Crystal, Space group, Case, Method, "Plasma frequency (r2SCAN, with any SOC correction) [eV]"
TiTa5C4, "C2/m, No. 12", -, "the bands' velocities (r²SCAN, with PBEsol's spin-orbit correction)", 3.01
HfTaB4, "P6/mmm, No. 191", -, "the bands' velocities (r²SCAN, with PBEsol's spin-orbit correction)", 7.35
SrMg2Au4, I4/mmm, -, "the bands' velocities (r²SCAN, with PBEsol's spin-orbit correction)", 4.72
YAu2Al, "P6_3/mmc, No. 194", -, "the bands' velocities (r²SCAN, with PBEsol's spin-orbit correction)", 4.38
Y3Sb2Te, "I4/mmm, No. 139", -, "the bands' velocities (r²SCAN, with PBEsol's spin-orbit correction)", 3.85
Ta2GaC MAX phase, P63/mmc, -, "the bands' velocities (r²SCAN, with PBEsol's spin-orbit correction)", 4.86
Pt3Ag4, C2/m, -, "the bands' velocities (r²SCAN, with PBEsol's spin-orbit correction)", 4.91
Ta4SiC2, Cmcm, -, "the bands' velocities (r²SCAN, with PBEsol's spin-orbit correction)", 2.71
Rh7Sn, "Fm-3m, No. 225", -, "the bands' velocities (r²SCAN, with PBEsol's spin-orbit correction)", 6.42
MnP-type platinum monogermanide, -, -, "the bands' velocities (r²SCAN, with PBEsol's spin-orbit correction)", 4.25
WRu4Ga3, "Im-3m, No. 229", spin-orbit: if heavy, "the bands' velocities (r²SCAN, with PBEsol's spin-orbit correction)", 4.15
TaRhGa, "P-62m, No. 189", -, "the bands' velocities (r²SCAN, with PBEsol's spin-orbit correction)", 3.06